First-principles data

formula; space group; theory; result
BaPtTe; P-6m2; r2SCAN+rVV10; "⟨q_Bader⟩(Ba) 1.36 e; ⟨q_Bader⟩(Pt) -0.93 e; ⟨q_Bader⟩(Te) -0.43 e"
Fe₅K₁₇O₁₆; Cm; r2SCAN+U; "⟨q_Bader⟩(K) 0.81 e; ⟨q_Bader⟩(Fe) 1.68 e; ⟨q_Bader⟩(O) -1.39 e"
Bi₁₀Ca₂O₁₇; P1; r2SCAN+rVV10; "⟨q_Bader⟩(Ca) 1.61 e; ⟨q_Bader⟩(Bi) 1.82 e; ⟨q_Bader⟩(O) -1.26 e"
ordered Ba₀.₅Sr₀.₅Sb; Cm; r2SCAN+rVV10; "⟨q_Bader⟩(Ba) 1.23 e; ⟨q_Bader⟩(Sr) 1.40 e; ⟨q_Bader⟩(Sb) -1.32 e"
ZnRuCoTi; P4mm; r²SCAN; "⟨q_Bader⟩(Ti) 1.41 e; ⟨q_Bader⟩(Co) -0.56 e; ⟨q_Bader⟩(Ru) -0.97 e; ⟨q_Bader⟩(Zn) 0.12 e"
Ga₄IrNi₃Y₂; P-4m2; r²SCAN; "⟨q_Bader⟩(Y) 1.77 e; ⟨q_Bader⟩(Ni) -0.68 e; ⟨q_Bader⟩(Ir) -1.32 e; ⟨q_Bader⟩(Ga) -0.05 e"
InTa₂C; P6₃/mmc; r²SCAN; "⟨q_Bader⟩(Ta) 1.26 e; ⟨q_Bader⟩(In) -0.49 e; ⟨q_Bader⟩(C) -2.03 e"
C₉H₆DyN₃O₇; P-1; r2SCAN+rVV10; "⟨q_Bader⟩(Dy) 2.29 e; ⟨q_Bader⟩(C) 0.82 e; ⟨q_Bader⟩(O) -1.27 e; ⟨q_Bader⟩(N) -0.99 e; ⟨q_Bader⟩(H) 0.36 e"